Calculated properties

According to PET-OMat-S (machine-learned potential), YCoAgB₂ (I4̄m2) has an atomic volume of 12.8 Å³/atom.

At the PBE+D3(BJ) level, 1T-VS₂ (fixed VSe₂ cell) shows a product of resistivity and electron mean free path, averaged over directions of 27.55 10⁻¹⁶ Ω m² and a ρ0λ within the basal plane of 19.44 10⁻¹⁶ Ω m².